First-principles data

formula, case, functional, remark, log10 of the ratio of the uptake rate on bare Si to that on SiO2 at 400 °C, log10 of the ratio of the uptake rate on bare Si to that on SiO2 at 500 °C, log10 of the ratio of the uptake rate on bare Si to that on SiO2 at 600 °C
clean silicon (100) with p(2×2) buckled dimers versus amorphous SiO2 with OH groups at a density of 4.1 nm⁻², "initial uptake of GeH4 with no inhibitor, precursor pressure of 10 Pa", transition-state theory on HSE06-D3(BJ)//r²SCAN+rVV10 (no better than guessing on published processes), "r2SCAN+rVV10 missed its lab check on sticking probabilities; first steps on ideal surfaces, not a film's selectivity; one patch of a glass that a learned potential made; the reference surface relaxed to a lower form; the slab has a lower form; this approach missed its lab check on selectivity; uptake on bare Si may be too low", 12.5, 11.0, 9.4